{"compound": "KBSe3", "space_group": "No. 9", "method": "r2SCAN+rVV10", "enthalpy of formation [eV per atom]": -0.64}
{"compound": "LiCaSb", "space_group": "No. 62", "method": "DFT-HSE06", "calculated direct band gap [eV]": 1.21}
{"compound": "Ca4SbAsO", "space_group": "I4mm", "method": "diffusion Monte Carlo on cohesion (with LDA's fixed nodes, against r2SCAN+rVV10)", "DMC correction to E_coh [eV per atom]": -0.40}
{"compound": "IrI3", "space_group": "C2/m", "method": "r2SCAN+D4", "magnetic moment [Bohr magnetons per atom]": 0.00}